First-principles data

solute Ni at the Σ9 (111)/(-1-15) asymmetric grain boundary ([1-10] tilt axis) in fcc copper, solute on the Cu site 2.2 Å away from the interface plane, boundary area of 1.00 nm² per solute atom / r²SCAN (remark: this method missed its lab check) / impurity segregation energy with respect to the substitutional position in bulk Cu (negative = attractive) 0.00 eV